Simulation summary

- ZrMn2Rb6O2F10 (I4/mmm): PBEsol+U (remark: without LO-TO splitting) highest Γ-point phonon frequency 451 cm⁻¹
- Tl2SiTe2Se (P21/c): DFT-HSE06 calculated smallest direct gap 1.04 eV
- SnS2 (R-3m): r2SCAN+rVV10 average volume per atom 23.1 Å³ per atom
- Pt2PbO4 (P-1): r2SCAN+rVV10 net magnetization 0.00 μB/atom
- orthorhombic BeSiN2 (Pna21), carriers: holes, per-atom: 0.1: DFT-r2SCAN superconducting critical temperature T_c at a hole concentration of 0.1 per atom in r2SCAN 12.7 K, anisotropic T_c at a doping of 0.1 holes per atom (r2SCAN) 13.2 K, r2SCAN λ_ep at a hole doping of 0.1 h⁺/atom 0.60, ω_log (r2SCAN, 0.1 holes/atom) 51.2 meV
- GaAuZn2Te4 (I-42m): r2SCAN+rVV10 (remark: with spin-orbit coupling) decomposition energy (negative if stable) 31 meV atom⁻¹
- ordered Sr0.5Ca0.5O (R-3m): DFT-r2SCAN density 4.30 g cm⁻³, decomposition energy (negative if stable) 28 meV atom⁻¹, cohesive energy 5.46 eV per atom
- WYBaRbO6 (1 0 0) surface (F-43m): DFT-r2SCAN γ_surf 1.07 J/m2
- ScCoB4 (Pbam): DFT-r2SCAN shear modulus 186 GPa, elastic modulus 441 GPa
- LiMg2SbP (P3m1): r2SCAN, from the optical spectrum plasma frequency of the conduction electrons 3.29 eV
- Dy2Ir2In (P4/mbm): DFT-r2SCAN (remark: 4f moments left out) net magnetization 0.00 μB/atom
- Ag2Cs3 (C2/m): DFT-PBEsol average volume per atom 71.9 Å³ per atom